Computed values

We ran LAK on a two-dimensional crystal of ScInSTe2 (+2% in-plane biaxial strain) (remark: doubtful) and found that its VBM depth below vacuum is 5.48 eV.
When γ-Ge3N4 (biaxial ε_∥ = -0.75%, (001) plane) is calculated with GGA-PBEsol, the mass per unit volume is 6.581 g cm⁻³, the average nearest-neighbour interatomic distance is 1.917 angstrom, the shortest N–X distance (X in the first shell) is 1.891 angstrom, the longest N–neighbour distance in the first coordination sphere is 2.000 angstrom and the strain along the (001) plane normal is 0.648 %. In the lab, unstrained Ge3N4 (γ, spinel, Fd-3m) shows a density of 6.57 g/cm³.
When hexagonal ordered Co2Si0.5Ge0.5 (P-6m2) is calculated with WC, the average DOS within approximately ±0.2 eV of the Fermi level is 0.950 states/eV per atom.
When hexagonal MoN (P63/mmc) (biaxial ε_∥ = +1%, (0001) plane) is calculated with revPBE, the DOS(E_F) is 0.407 states/eV per atom, the strain energy per atom is 4.442 meV per atom and the average in-plane normal stress (+ tensile, − compressive) is 6.649 GPa.
We ran rSCAN on hexagonal WC (P-6m2) and found that its average DOS within approximately ±0.2 eV of the Fermi level is 0.130 states/eV per atom.
When trigonal Cr4Mo4CN7 (P3m1) is calculated with r2SCAN meta-GGA (remark: doubtful), the average DOS within approximately ±0.4 eV of the Fermi level is 0.558 states/eV per atom.
We ran r2SCAN meta-GGA on tetragonal ordered Cs0.5Rb0.5Au (P4/mmm) (remark: doubtful: it includes the strain energy of another functional's geometry) and found that its enthalpy of formation is -0.34 eV atom⁻¹.
We ran GGA-PBE on tetragonal Ga2PN (P-4m2) (under an applied pressure of 4 GPa) and found that its length of lattice vector a is 3.528 angstrom, its lattice parameter c is 4.957 angstrom, its mass per unit volume is 4.964 g cm⁻³, its average nearest-neighbour interatomic distance is 2.102 angstrom, its shortest Ga–X distance (X in the first shell) is 2.042 angstrom and its longest Ga–neighbour distance in the first coordination sphere is 2.283 angstrom.
When tetragonal Ga2InAs3 (I-4m2) (biaxial ε_∥ = +0.8%, (001) plane) is calculated with GFN1-xTB (tight binding) (remark: without LO-TO splitting), the highest-frequency Γ mode without LO–TO splitting is 234 cm-1.
When a two-dimensional crystal of VSeTe is calculated with DFT-LDA (remark: doubtful: it includes the strain energy of another functional's geometry), the enthalpy of formation is -0.48 eV atom⁻¹.
When cubic RhMn3N (Pm-3m) (under an applied pressure of 6 GPa) is calculated with PET-OMat-S (machine-learned potential), the average volume per atom is 11.3 Å^3/atom.
We ran PET-OMat-S (machine-learned potential) on MoVF6Cl2 (Fm-3m) (remark: not the ground state) and found that its Voigt–Reuss–Hill shear modulus is 16.56 GPa, its polycrystalline Young's modulus (Hill) is 46.82 GPa, its single-crystal elastic constant C11 is 170.1 GPa, its single-crystal elastic constant C12 is 50.75 GPa and its single-crystal elastic constant C44 is 4.22 GPa.